SiH2 adsorbed on the Ru (10-15) facet / rev-vdW-DF2 (remark: some starts fell apart, so it may be short-lived) / minimum adsorbate–surface Si–Ru distance 2.36 Å / minimum adsorbate–surface H–Ru distance 1.75 Å / adsorbate Si–H bond length 1.76 Å